r²SCAN+SOC run on CoSc7Br12 in R-3, holes in the valence band (remark: The undoped crystal's own electrons and holes change the coefficient by 10 μV/K or more up to 10¹⁹ per cm³ at 300 K, up to 10²¹ at 600 K and up to 10²¹ at 900 K, and the second set's often at heavier doping and lower temperature too. Those values hang on the gap, and on giving electrons and holes the same relaxation time. r2SCAN usually makes a gap too narrow. HSE06 gives these bands a gap of 0.64 eV) finished: Seebeck coefficient at 300 K and a carrier concentration of 1e+18 cm⁻³ = 229 μV K⁻¹, Seebeck coefficient at 300 K and a carrier concentration of 1e+19 cm⁻³ = 320 μV K⁻¹, Seebeck coefficient at 300 K and a carrier concentration of 1e+20 cm⁻³ = 329 μV K⁻¹, Seebeck coefficient at 300 K and a carrier concentration of 1e+21 cm⁻³ = 137 μV K⁻¹
r²SCAN+SOC run on TbSF in P4/nmm, holes in the valence band finished: Seebeck coefficient at 300 K and a carrier concentration of 1e+18 cm⁻³ = 497 μV K⁻¹, Seebeck coefficient at 300 K and a carrier concentration of 1e+19 cm⁻³ = 303 μV K⁻¹, Seebeck coefficient at 300 K and a carrier concentration of 1e+20 cm⁻³ = 138 μV K⁻¹, Seebeck coefficient at 300 K and a carrier concentration of 1e+21 cm⁻³ = 53 μV K⁻¹
r²SCAN+SOC run on monoclinic ZrO2 in P21/c, electrons finished: Seebeck coefficient at 300 K and a carrier concentration of 1e+18 cm⁻³ = -619 μV K⁻¹, Seebeck coefficient at 300 K and a carrier concentration of 1e+19 cm⁻³ = -421 μV K⁻¹, Seebeck coefficient at 300 K and a carrier concentration of 1e+20 cm⁻³ = -228 μV K⁻¹, Seebeck coefficient at 300 K and a carrier concentration of 1e+21 cm⁻³ = -76 μV K⁻¹
HSE06+SOC run on CuIn3P2S2 in P-4m2, holes in the valence band finished: Seebeck coefficient at 300 K and a carrier concentration of 1e+18 cm⁻³ = 577 μV K⁻¹, Seebeck coefficient at 300 K and a carrier concentration of 1e+19 cm⁻³ = 382 μV K⁻¹, Seebeck coefficient at 300 K and a carrier concentration of 1e+20 cm⁻³ = 210 μV K⁻¹, Seebeck coefficient at 300 K and a carrier concentration of 1e+21 cm⁻³ = 58 μV K⁻¹